Computed values

Formula, Case, Method, Remark, IE_v [eV], AIE (cation is a loosely bound fragment complex) [eV], "Electron affinity (adiabatic, anion in loosely held pieces) [eV]", VDE (anion optimizes to a loose complex of fragments) [eV]
gaseous GeF4(NCMe), name: (acetonitrile)tetrafluorogermanium, ωB97M-V//ωB97X-D3(BJ), not checked against measurements, 13.34, 11.83, 1.74, 4.28